Calculated properties

Q: What does r2SCAN give for SnY6As3S2 (C2/m)?
A: The average QTAIM charge of Y is 1.78 e, the average QTAIM charge of Sn is -1.85 e, the average QTAIM charge of As is -1.90 e and the average QTAIM charge of S is -1.57 e.

Task: estimate the r²SCAN+U result for SrMg30MnO32 (P4/mmm).
Answer: V/N 9.6 Å3/atom